Simulation summary

ScF3(100), fivefold site, reaction Sc(THF)2* + 3 F* → Sc vacancy + ScF3(THF)2(g) at a top Sc atom (originally bonded to 5 F), 1.62 nm² cell; r2SCAN+rVV10 (remark: not checked against measurements; a state may be metastable; includes a rearrangement of the surface; the vacancy's form may be peculiar to r2SCAN+rVV10); desorption energy of the etch product 4.83 eV
SnF4(001), reaction Sn(NMe3)* + 4 F* → Sn vacancy + SnF4(NMe3)(g) at a top Sn atom (originally bonded to 6 F), 1.65 nm² cell; ωB97M-V//r2SCAN+rVV10 (remark: not checked against measurements); desorption energy of the etch product 4.64 eV
β-ZrF4(100) with one ZrF4 adunit, reaction Zr(NH2)2* + 2 F* → ZrF2(NH2)2(g) at the added Zr atom (originally bonded to 6 F), 1.54 nm² cell; HSE06-D3(BJ)//r2SCAN+rVV10 (remark: not checked against measurements; a state may be metastable); desorption energy of the etch product 2.69 eV
InF3(01-12), reaction In(tfac)2* + F* → In vacancy + InF(tfac)2(g) (tfac = trifluoroacetylacetonate) at a top In atom (originally bonded to 6 F), 1.17 nm² cell; rev-vdW-DF2//r2SCAN+rVV10 (remark: not checked against measurements; a state may be metastable); desorption energy of the etch product 3.33 eV
clean (111) surface of Cu2O, reaction CuCl(CO)* + H* (on O) → Cu vacancy holding 1 H + CuCl(CO)(g) at a top Cu atom (originally bonded to 1 O), 1.24 nm² cell; HSE06-D3(BJ)//r2SCAN+rVV10 (remark: not checked against measurements; a state may be metastable; its electronic state is in doubt); desorption energy of the etch product 2.48 eV
fluorinated (-111) facet of m-ZrO2 carrying 18.0 F per square nanometre, reaction Zr(acnac)2* + 2 F* → Zr vacancy + ZrF2(acnac)2(g) (acnac = 4-iminopent-2-en-2-olate) at a top Zr atom (originally bonded to 6 F; already out on the surface, 6.4 Å from its lattice site), in a rebuilt form of the surface, 1.33 nm² cell; r2SCAN+rVV10 (remark: not checked against measurements; includes a rearrangement of the surface; the surface has many rebuilt forms, and lower ones may exist; the surface is metastable, as it has a lower form); desorption energy of the etch product 4.02 eV
β-ZrF4(100) with one ZrF4 adunit, reaction Zr(HCOO)2* + 2 F* → ZrF2(HCOO)2(g) at the added Zr atom (originally bonded to 6 F), 1.54 nm² cell; RPBE//r2SCAN+rVV10 (remark: not checked against measurements); desorption energy of the etch product 0.05 eV
CuCl2(001), reaction Cu(PEt3)2* + 2 Cl* → Cu vacancy + CuCl2(PEt3)2(g) at a top Cu atom (originally bonded to 4 Cl), 1.67 nm² cell; rev-vdW-DF2//r2SCAN+rVV10 (remark: not checked against measurements; a lower magnetic state may exist; a state may be metastable; a structure isn't fully relaxed; another spin state is close in energy; includes a change of distant moments; its electronic state is in doubt); desorption energy of the etch product 2.91 eV
MnCl2(10-14), reaction Mn(PF3)2* + 2 Cl* → Mn vacancy + MnCl2(PF3)2(g) at a top Mn atom (originally bonded to 5 Cl), 1.58 nm² cell; HSE06-D3(BJ)//r2SCAN+rVV10 (remark: not checked against measurements; a state may be metastable); desorption energy of the etch product 2.42 eV
CuCl(110), reaction Cu(N2H4)* + Cl* → Cu vacancy + CuCl(N2H4)(g) at a top Cu atom (originally bonded to 3 Cl), 1.60 nm² cell; rev-vdW-DF2//r2SCAN+rVV10 (remark: not checked against measurements; the whole slab distorted, so it may not be the real surface); desorption energy of the etch product 1.64 eV
non-crystalline HfOF2, reaction Hf(NH3)* + 4 F* → Hf vacancy + HfF4(NH3)(g) at a top Hf atom (originally bonded to 6 F), 1.39 nm² cell; rev-vdW-DF2//r2SCAN+rVV10 (remark: not checked against measurements; a state may be metastable; one site of one small amorphous model); desorption energy of the etch product 2.54 eV
fluorinated rutile SnO2(110) surface with F coverage of 9.3 nm⁻², reaction Sn(CO)* + 4 F* → Sn vacancy + SnF4(CO)(g) at a top Sn atom (originally bonded to 5 O and 1 F), 1.29 nm² cell; ωB97M-V//r2SCAN+rVV10 (remark: not checked against measurements; a state may be metastable; sensitive to the slab's thickness); desorption energy of the etch product 4.38 eV
clean (100) surface of MgO, reaction MgCl2(DME)* + 2 H* (on O) → Mg vacancy holding 2 H + MgCl2(DME)(g) (DME = 1,2-dimethoxyethane) at a top Mg atom (originally bonded to 5 O), 1.41 nm² cell; rev-vdW-DF2//r2SCAN+rVV10 (remark: not checked against measurements; a state may be metastable); desorption energy of the etch product 2.41 eV
YF3(010), reaction Y(Me2amd)3* → Y vacancy + Y(Me2amd)3(g) (Me2amd = N,N'-dimethylacetamidinate) at a top Y atom (originally bonded to 8 F), 1.66 nm² cell; r2SCAN+rVV10 (remark: not checked against measurements; a state may be metastable); desorption energy of the etch product 3.61 eV
fluorinated α-Al2O3(0001), with 10.2 F per nm², reaction Al(NH2)* + 2 F* → Al vacancy + AlF2(NH2)(g) at a top Al atom (originally bonded to 3 F and 3 O), in a rebuilt form of the surface, 1.37 nm² cell; HSE06-D3(BJ)//r2SCAN+rVV10 (remark: not checked against measurements; the surface has many rebuilt forms, and lower ones may exist); desorption energy of the etch product 5.46 eV
CuBr(110), reaction Cu* + Br* → Cu vacancy + CuBr(g) at a top Cu atom (originally bonded to 3 Br), 1.78 nm² cell; RPBE//r2SCAN+rVV10 (remark: not checked against measurements; the whole slab distorted, so it may not be the real surface); desorption energy of the etch product 1.54 eV
Ni(111) with an adatom, reaction Ni(CO)* → Ni(CO)(g) at the added Ni atom (originally bonded to 3 Ni), 1.30 nm² cell; r2SCAN+rVV10 (remark: not checked against measurements); desorption energy of the etch product 3.38 eV
six-coordinate site of α-AlF3(01-12), reaction Al(CH3COO)* + 2 F* → Al vacancy + AlF2(CH3COO)(g) at a top Al atom (originally bonded to 6 F), 1.92 nm² cell; RPBE//r2SCAN+rVV10 (remark: not checked against measurements); desorption energy of the etch product 3.58 eV
BaF2(111), reaction Ba(Me2amd)* + F* → Ba vacancy + BaF(Me2amd)(g) (Me2amd = N,N'-dimethylacetamidinate) at a top Ba atom (originally bonded to 7 F), 1.48 nm² cell; HSE06-D3(BJ)//r2SCAN+rVV10 (remark: not checked against measurements); desorption energy of the etch product 5.30 eV
GaF3(01-12) at its sixfold site, reaction Ga(acac)3* → Ga vacancy + Ga(acac)3(g) at a top Ga atom (originally bonded to 6 F), 2.01 nm² cell; r2SCAN+rVV10 (remark: not checked against measurements; a state may be metastable); desorption energy of the etch product 3.85 eV
fluorinated anatase TiO2(101) carrying 10.3 F/nm², reaction Ti(HCOO)3* + F* → Ti vacancy + TiF(HCOO)3(g) at a top Ti atom (originally bonded to 4 O and 2 F), 1.16 nm² cell; RPBE//r2SCAN+rVV10 (remark: not checked against measurements); desorption energy of the etch product 0.61 eV